Calculated properties

Compound; Symmetry; Functional; Result
TaFeCoNi; Pmmm, no. 47; DFT-r2SCAN; "Ta 5d electron count per atom (filled states) 4.1; Ta 5d-band center vs. EF (occupied states) -3.54 eV; Fe 3d electron count per atom (filled states) 6.8; Fe 3d-band center vs. EF (occupied states) -2.69 eV; Co 3d electron count per atom (filled states) 7.9; Co 3d-band center vs. EF (occupied states) -2.26 eV"
AgTe2; Pa-3, no. 205; r²SCAN+rVV10; "Ag 4d electron count per atom (filled states) 9.8; Ag 4d-band center vs. EF (occupied states) -4.51 eV; Te 5s electron count per atom (filled states) 1.9; Te 5s-band center vs. EF (occupied states) -11.44 eV; Te 5p electron count per atom (filled states) 4.3; Te 5p-band center vs. EF (occupied states) -3.04 eV"
Ac2H2SeS; P-3m1, no. 164; DFT-r2SCAN; "Ac 6d electron count per atom (filled states) 1.8; Ac 5f electron count per atom (filled states) 0.4; normalized first moment of the occupied Ac 5f projected density of states about the VBM -1.42 eV; H 1s electron count per atom (filled states) 1.1; normalized first moment of the occupied H 1s projected density of states about the VBM -1.30 eV; Se 4p electron count per atom (filled states) 4.5"
YPd2B; P6222, no. 180; DFT-r2SCAN; "Y 4d electron count per atom (filled states) 1.9; Y 4d-band center vs. EF (occupied states) -2.72 eV; Pd 4d electron count per atom (filled states) 9.1; Pd 4d-band center vs. EF (occupied states) -3.88 eV; B 2p electron count per atom (filled states) 2.5; B 2p-band center vs. EF (occupied states) -3.79 eV"
Sc2Ru5ZnSi2; P4/mbm, no. 127; DFT-r2SCAN; "Sc 3d electron count per atom (filled states) 1.7; Sc 3d-band center vs. EF (occupied states) -2.24 eV; Ru 4d electron count per atom (filled states) 7.6; Ru 4d-band center vs. EF (occupied states) -2.37 eV; Zn 3d electron count per atom (filled states) 9.9; Zn 3d-band center vs. EF (occupied states) -6.90 eV"
Cs3BO3; Pbam, no. 55; DFT-r2SCAN; "Cs 5p electron count per atom (filled states) 5.9; normalized first moment of the occupied Cs 5p projected density of states about the VBM -8.26 eV; B 2p electron count per atom (filled states) 1.1; normalized first moment of the occupied B 2p projected density of states about the VBM -3.51 eV; O 2p electron count per atom (filled states) 5.2; normalized first moment of the occupied O 2p projected density of states about the VBM -2.01 eV"
Rb2CeYS4; P2/m; r²SCAN+rVV10; "S 3p electron count per atom (filled states) 4.9; normalized first moment of the occupied S 3p projected density of states about the VBM -3.21 eV"
ordered Cs0.5Rb0.5VCl4; R-3, no. 148; r²SCAN+U+rVV10; "Cl 3p electron count per atom (filled states) 5.5; normalized first moment of the occupied Cl 3p projected density of states about the VBM -2.76 eV"
La5YAl6; Immm; DFT-r2SCAN; "Al 3p electron count per atom (filled states) 1.9; Al 3p-band center vs. EF (occupied states) -1.63 eV"
Pu2MnSi2; C2/m, no. 12; DFT-r2SCAN; "Pu 6d electron count per atom (filled states) 2.5; Pu 6d-band center vs. EF (occupied states) -2.63 eV; Pu 5f electron count per atom (filled states) 5.3; Pu 5f-band center vs. EF (occupied states) -1.02 eV; Mn 3d electron count per atom (filled states) 5.5; Mn 3d-band center vs. EF (occupied states) -2.97 eV"
RbPbGaTe3; Cmcm; r²SCAN+rVV10; "Rb 4p electron count per atom (filled states) 6.0; normalized first moment of the occupied Rb 4p projected density of states about the VBM -11.52 eV; Pb 6s electron count per atom (filled states) 1.9; normalized first moment of the occupied Pb 6s projected density of states about the VBM -7.34 eV; Pb 6p electron count per atom (filled states) 1.8; Ga 4s electron count per atom (filled states) 1.2"
Cu2GaTeS2; Cc, no. 9; DFT-r2SCAN; "Cu 3d electron count per atom (filled states) 9.7; Cu 3d-band center vs. EF (occupied states) -2.19 eV; Ga 4s electron count per atom (filled states) 1.1; Ga 4s-band center vs. EF (occupied states) -7.60 eV; Ga 4p electron count per atom (filled states) 1.8; Te 5s electron count per atom (filled states) 1.7"
Dy3Ni7B2; P63/mmc; DFT-r2SCAN; "Dy 5d electron count per atom (filled states) 2.4; Dy 5d-band center vs. EF (occupied states) -2.82 eV; Ni 3d electron count per atom (filled states) 8.8; Ni 3d-band center vs. EF (occupied states) -2.43 eV; B 2p electron count per atom (filled states) 2.7; B 2p-band center vs. EF (occupied states) -4.48 eV"
YZnAlGe2; P3m1; DFT-r2SCAN; "Y 4d electron count per atom (filled states) 2.0; Y 4d-band center vs. EF (occupied states) -3.09 eV; Zn 3d electron count per atom (filled states) 10; Zn 3d-band center vs. EF (occupied states) -7.82 eV; Al 3p electron count per atom (filled states) 2.0; Al 3p-band center vs. EF (occupied states) -4.97 eV"
La7Y5Nb4O28; Pm, no. 6; DFT-r2SCAN; "La 5d electron count per atom (filled states) 1.1; normalized first moment of the occupied La 5d projected density of states about the VBM -2.19 eV; La 4f electron count per atom (filled states) 0.2; normalized first moment of the occupied La 4f projected density of states about the VBM -1.11 eV; Y 4d electron count per atom (filled states) 1.1; normalized first moment of the occupied Y 4d projected density of states about the VBM -2.25 eV"
ScGa2Si; P4/mmm; DFT-r2SCAN; "Sc 3d electron count per atom (filled states) 2.1; Sc 3d-band center vs. EF (occupied states) -2.73 eV; Ga 4s electron count per atom (filled states) 1.1; Ga 4s-band center vs. EF (occupied states) -6.56 eV; Ga 4p electron count per atom (filled states) 2.1; Ga 4p-band center vs. EF (occupied states) -4.34 eV"
ordered LaSbTe0.5S0.5; P4mm, no. 99; r²SCAN+rVV10; "Te 5s electron count per atom (filled states) 1.6; Te 5s-band center vs. EF (occupied states) -10.79 eV; Te 5p electron count per atom (filled states) 4.4; Te 5p-band center vs. EF (occupied states) -2.49 eV; S 3p electron count per atom (filled states) 4.7; S 3p-band center vs. EF (occupied states) -2.45 eV"
Ca4AuBiO; I4mm; r²SCAN+rVV10; "O 2p electron count per atom (filled states) 5.4; O 2p-band center vs. EF (occupied states) -4.50 eV"
Cu2ZnSnS4; P-42m, no. 111; DFT-r2SCAN; "Cu 3d electron count per atom (filled states) 9.7; normalized first moment of the occupied Cu 3d projected density of states about the VBM -1.90 eV; Zn 3d electron count per atom (filled states) 10; normalized first moment of the occupied Zn 3d projected density of states about the VBM -7.42 eV; Sn 5s electron count per atom (filled states) 1.2; normalized first moment of the occupied Sn 5s projected density of states about the VBM -9.24 eV"
C16H14O5; P-1, no. 2; r²SCAN+rVV10; "C 2p electron count per atom (filled states) 2.7; normalized first moment of the occupied C 2p projected density of states about the VBM -5.55 eV; H 1s electron count per atom (filled states) 0.7; normalized first moment of the occupied H 1s projected density of states about the VBM -6.15 eV; O 2p electron count per atom (filled states) 4.4; normalized first moment of the occupied O 2p projected density of states about the VBM -4.83 eV"
Na4Li5(BO3)3; C2/c, no. 15; DFT-r2SCAN; "B 2p electron count per atom (filled states) 1.1; normalized first moment of the occupied B 2p projected density of states about the VBM -4.08 eV; O 2p electron count per atom (filled states) 5.2; normalized first moment of the occupied O 2p projected density of states about the VBM -2.38 eV"
RbRu2(P2O7)2; P-1; DFT-r2SCAN; "O 2p electron count per atom (filled states) 4.8; normalized first moment of the occupied O 2p projected density of states about the VBM -5.08 eV"
La5Ga2Bi2; Cmce, no. 64; r²SCAN+rVV10; "Ga 4p electron count per atom (filled states) 2.3; Ga 4p-band center vs. EF (occupied states) -1.05 eV; Bi 6s electron count per atom (filled states) 1.6; Bi 6s-band center vs. EF (occupied states) -10.73 eV; Bi 6p electron count per atom (filled states) 3.7; Bi 6p-band center vs. EF (occupied states) -2.29 eV"
Ag4InAl2; P3m1; DFT-r2SCAN; "Ag 4d electron count per atom (filled states) 9.8; Ag 4d-band center vs. EF (occupied states) -5.38 eV; In 5s electron count per atom (filled states) 1.2; In 5s-band center vs. EF (occupied states) -5.71 eV; In 5p electron count per atom (filled states) 2.3; In 5p-band center vs. EF (occupied states) -4.18 eV"